Compound  Space group  System  Functional  Result  measured
Li3Sb  P6_3/mmc  (11-20) surface plane, d_slab = 6.8 Å  HSE06@PBE  conduction band minimum below the vacuum level 3.14 eV  Li3Sb (hexagonal, P63/mmc): electron affinity = 2.9 eV (n-type photocathode)
PaC2  -  (001)-oriented film, approx. thickness 9 Å, Ge instead of the outermost C  LDA  work function Φ 5.06 eV  -